DFT results

Formula  Symmetry  Theory  Calculated lowest direct band-gap energy E_dir [eV]
ScIn2N3  P-3m1, #164  DFT (LDA)  1.162